Within HSE, Te$_{\mathrm{S}}$ in ordered Cs$_2$S$_{0.5}$Se$_{0.5}$ (R$\bar{3}$m, #166) (1 in 4) is found to have a calculated largest spacing between adjacent energy levels near the Fermi level of 2.644 eV and a calculated gap between the highest occupied and lowest unoccupied levels of 2.644 eV.
Within mBEEF, the (110) surface of MgYPt2 (Fm-3m) (7.0 Å film) is found to have a calculated energy gap of 0.00 eV.
Within TASK, Li$_3$Ba$_2$NbN$_4$ (C2/c, #15) is found to have a calculated energy gap of 3.55 eV.
V$_{\mathrm{K}}$[0] in K$_2$MgSnTe$_4$ (I$\bar{4}$2m, #121) (32-atom cell) was studied in mBJ (remark: doubtful: the moment doesn't fit the electron count, so bands are partly filled on this k-mesh), where its calculated largest spacing between adjacent energy levels near the Fermi level equals 1.460 eV and its calculated gap between the highest occupied and lowest unoccupied levels equals 0.000 eV.
Within GGA-PBEsol, Na2LiCoH6 (Fm-3m) is found to have a formation enthalpy of -0.31 eV/atom.
Within HSE, Ti$_{\mathrm{Cr}}$ in WMoCrC$_3$ (P$\bar{6}$, #174) (1 in 6) is found to have a substitution energy E$_{sub}$ of -1.34 eV.
BaPt$_2$Al$_2$ (P4/nmm, #129) was studied in GGA-PBEsol, where its V/N equals 20.6 Å^3/atom.
Within vdW-DF2, a (110) film of Sr2Ni3 (about 9 Å thick) is found to have a DOS within ~0.2 eV of E$_F$ of 0.909 states/eV per atom.